Task: estimate the r2SCAN shifted to the HSE06 gap result for Na2PrDyO4 (space group I-4m2) (remark: 4f levels left out).
Answer: onset of direct absorption at 1 per μm 5.30 eV, calculated onset above band gap 0.16 eV, onset of direct absorption at 10 per μm 6.07 eV, direct absorption at 589 nm 0.00 per μm and efficiency of an ideal solar cell 0.5 μm thick by direct absorption 0.0 %

Q: What does r2SCAN shifted to the HSE06 gap give for CsRbCeF6 (space group P-31c)?
A: The onset of direct absorption at 1 per μm is 5.79 eV, the calculated onset above band gap is 0.30 eV, the onset of direct absorption at 10 per μm is 6.01 eV, the direct absorption at 589 nm is 0.00 per μm and the efficiency of an ideal solar cell 0.5 μm thick by direct absorption is 0.0 %.

Task: estimate the r2SCAN shifted to the HSE06 gap result for K2PO3F (potassium monofluorophosphate) (space group Pnma).
Answer: onset of direct absorption at 1 per μm 7.56 eV, calculated onset above band gap 1.15 eV, onset of direct absorption at 10 per μm 8.80 eV, direct absorption at 589 nm 0.00 per μm and efficiency of an ideal solar cell 0.5 μm thick by direct absorption 0.0 %

Task: estimate the r2SCAN+rVV10 shifted to the HSE06 gap result for C12H26Cl2N6O12Pd (space group P-1).
Answer: onset of direct absorption at 1 per μm 4.92 eV, calculated onset above band gap 0.92 eV, onset of direct absorption at 10 per μm 6.57 eV, direct absorption at 589 nm 0.00 per μm and efficiency of an ideal solar cell 0.5 μm thick by direct absorption 0.0 %

Q: What does r2SCAN shifted to the HSE06 gap give for Rb3Na(TeO3)2 (space group P-3m1)?
A: The onset of direct absorption at 1 per μm is 4.71 eV, the calculated onset above band gap is 0.18 eV, the onset of direct absorption at 10 per μm is 4.81 eV, the direct absorption at 589 nm is 0.00 per μm and the efficiency of an ideal solar cell 0.5 μm thick by direct absorption is 0.0 %.

Task: estimate the r2SCAN shifted to the HSE06 gap result for Ra3Ir2H12 (space group P-3m1).
Answer: onset of direct absorption at 1 per μm 4.48 eV, calculated onset above band gap 0.20 eV, onset of direct absorption at 10 per μm 5.15 eV, direct absorption at 589 nm 0.00 per μm and efficiency of an ideal solar cell 0.5 μm thick by direct absorption 0.0 %

Task: estimate the r2SCAN+rVV10 shifted to the HSE06 gap result for YI2Cl (space group C2/m).
Answer: onset of direct absorption at 1 per μm 4.10 eV, calculated onset above band gap 0.35 eV, onset of direct absorption at 10 per μm 4.31 eV, direct absorption at 589 nm 0.00 per μm and efficiency of an ideal solar cell 0.5 μm thick by direct absorption 0.0 %

Q: What does r2SCAN+rVV10 shifted to the HSE06 gap give for Cs2RaI4 (space group C2/m)?
A: The onset of direct absorption at 1 per μm is 4.73 eV, the calculated onset above band gap is 0.36 eV, the onset of direct absorption at 10 per μm is 5.28 eV, the direct absorption at 589 nm is 0.00 per μm and the efficiency of an ideal solar cell 0.5 μm thick by direct absorption is 0.0 %.

Q: What does r2SCAN shifted to the HSE06 gap give for Ca2LaTaO6 (space group Pc)?
A: The onset of direct absorption at 1 per μm is 5.99 eV, the calculated onset above band gap is 0.23 eV, the onset of direct absorption at 10 per μm is 6.17 eV, the direct absorption at 589 nm is 0.00 per μm and the efficiency of an ideal solar cell 0.5 μm thick by direct absorption is 0.0 %.

Task: estimate the r2SCAN+U+rVV10 shifted to the HSE06 gap result for Cs2VCl3F (space group Immm).
Answer: onset of direct absorption at 1 per μm 5.07 eV, calculated onset above band gap 1.10 eV, onset of direct absorption at 10 per μm 7.19 eV, direct absorption at 589 nm 0.00 per μm and efficiency of an ideal solar cell 0.5 μm thick by direct absorption 0.0 %

Q: What does r2SCAN+U shifted to the HSE06 gap give for Rb3Li2UCl9 (space group P-3m1)?
A: The onset of direct absorption at 1 per μm is 4.47 eV, the calculated onset above band gap is 1.27 eV, the onset of direct absorption at 10 per μm is 5.62 eV, the direct absorption at 589 nm is 0.00 per μm and the efficiency of an ideal solar cell 0.5 μm thick by direct absorption is 0.3 %.

Q: What does r2SCAN shifted to the HSE06 gap give for Ba3PbZr2O9 (space group P-3m1)?
A: The onset of direct absorption at 1 per μm is 4.88 eV, the calculated onset above band gap is 0.48 eV, the onset of direct absorption at 10 per μm is 5.03 eV, the direct absorption at 589 nm is 0.00 per μm and the efficiency of an ideal solar cell 0.5 μm thick by direct absorption is 0.0 %.